Computed values

Sr₂BeO₃ (space group No. 64) / r2SCAN+rVV10 / ρ_calc 4.91 g/cm3 / energy relative to competing phases 7 meV atom⁻¹ / atomisation energy per atom 5.75 eV per atom